Simulation summary

r2SCAN+rVV10 with HSE06 band edges run on Cu2ZnSiS4 (010) [Pmn21]/BeSe (111)A [F-43m] heterojunction finished: valence band offset ΔE_v (positive if lower in BeSe) = -0.331 eV, conduction band offset ΔE_c (positive if lower in BeSe) = -0.966 eV